DFT results

C₂H₈FN₄O₄P (space group Cc), uniaxial strain ε = -0.8% along [001]; r2SCAN+D3(BJ) (remark: doubtful); effective mass of electrons 3.38 mₑ
Ba₃SrNb₂O₉ (space group P-3m1); GGA-PBEsol (remark: doubtful: the result may have an error that comes from the set-up or the analysis); effective mass of electrons 0.76 mₑ
AlGaO₃ (space group C2/c), (001) in-plane biaxial strain of +0.8%; SOGGA; effective mass of electrons 0.32 mₑ
In₂Al₃AsP₄ (space group R3m), (0001) in-plane biaxial strain of -1.6%; r²SCAN; effective mass of electrons 0.34 mₑ
Sr2BiSbO4BrCl (space group Pm), at 8 GPa; r²SCAN; effective mass of electrons 0.67 mₑ
36H-carborundum (space group P3m1), (0001) in-plane biaxial strain of -2.25%; GFN1-xTB (tight binding); effective mass of electrons 0.75 mₑ; vs measured: unstrained SiC (phase not stated): electron mass 0.6 m_e
MgSn₂O₃ (space group C2/m), (001) in-plane biaxial strain of -3%; HSE06+D3; effective mass of electrons 0.61 mₑ
Cd₃Hg₂Zn₃S₈ (space group P3m1), uniaxial strain ε = -1% along [0001]; GGA-PBEsol; effective mass of electrons 0.09 mₑ
Cd3BeS2Te2 (space group Pm), -1.5% biaxial strain in the (001) plane; r²SCAN; effective mass of electrons 0.17 mₑ
Cs₂ScI₅ (space group P4/mmm); GGA-PBEsol (remark: doubtful); effective mass of electrons 2.26 mₑ
diyttrium trisulfide (space group Fddd), (001) in-plane biaxial strain of +1%; r²SCAN; effective mass of electrons 0.49 mₑ
copper(I) dicyanamide (space group Cmcm); PBEsol+D3(BJ); effective mass of electrons 0.33 mₑ
BaAlBO₃F₂ (space group P6₃/m), pressure: 12 GPa; DFT-LDA; effective mass of electrons 0.94 mₑ
C₂H₄N₂Se₂ (space group P2₁/c); rVV10; effective mass of electrons 1.10 mₑ
AlBN₂ (space group P3m1); HSE; effective mass of electrons 0.47 mₑ
MgCdH₄F₈ (space group F222); HSE; effective mass of electrons 0.58 mₑ